Formula	Space group	System	Method	Result
Ba5Ta4O15	P-3m1	(01-13) surface	r²SCAN	γ_surf 0.9 J m⁻²
KZnAs	P63/mmc	-	HSE	calculated band-gap energy 1.1 eV
Sc7As2Te2(011) surface	Imm2	-	r2SCAN+rVV10	γ_surf 1.1 J m⁻²
Gd2PI2	P-3m1	-	r2SCAN+rVV10	largest atom-resolved magnetic moment 7.04 μ_B; spontaneous magnetization 0.00 T; magnitude of the spin polarisation of the Fermi-level density of states 0.00 %; energetic preference for ferromagnetism over the lowest-lying alternative ordering -4 meV per magnetic atom
Li2SrI4(201) surface	Cmmm	-	r2SCAN+rVV10	γ_surf 0.2 J m⁻²
BaYCuS3	Cmcm	neutral copper-site vacancy	r²SCAN	vacancy-induced Δμ_tot 0.00 μ_B
InAl2N3	Cmc21	-	the study of doping limits (r2SCAN, against HSE06's band edges)	n-type dopability limit below the conduction-band minimum (CBM) -0.60 eV; E_pin(p-type) − E_VBM 0.35 eV; max(n-type doping limit below CBM, p-type doping limit above VBM) 0.35 eV
GeSiS4	I-4	-	the study of doping limits (r2SCAN, against HSE06's band edges)	n-type dopability limit below the conduction-band minimum (CBM) 0.38 eV; E_pin(p-type) − E_VBM 0.20 eV
SrPd3Bi2(20-1) surface	C2/m	-	r²SCAN	γ_surf 0.7 J m⁻²
TlSr8Al11O24Se2	P-4	-	HSE	calculated band-gap energy 3.4 eV
Ca2MgWO6 (calcium magnesium tungstate)	P21/c	-	r²SCAN	density 5.53 g/cm3; E_compound − E_competing phases -28 meV/atom; E_coh per atom 6.10 eV atom⁻¹
LiNb5Ru6	Immm	-	r²SCAN	calculated band-gap energy 0.0 eV
CaCu2Si	P63/mmc	-	r²SCAN	magnetization M 0.0 Bohr magnetons per atom
Nb3Se4	P63/m	-	GGA-PBEsol	magnetization M 0.0 Bohr magnetons per atom
NaSrFeF6(120) surface	P212121	-	r2SCAN+U	γ_surf 0.5 J m⁻²
Zr6CoSn2	P-62m	-	r²SCAN	calculated band-gap energy 0.0 eV